Calculated properties

Nb2PdSn2 (Pbcm); PBEsol; average volume per atom: 19.1 Å³/atom